Computed values

When Ba₂Sc₂O₅ (Pbam, No. 55) is calculated with DFT-r2SCAN, the distance to the next valence band is 0.00 eV. When Li5TaO5 (C2/c) is calculated with DFT-r2SCAN, the distance to the next valence band is 0.00 eV. We ran DFT-r2SCAN on TlCuZrS₃ (Cmcm, No. 63) and found that its distance to the next valence band is 0.17 eV. When BaP₄Te₂ (Pnma, No. 62) is calculated with r²SCAN+rVV10, the distance to the next valence band is 0.03 eV.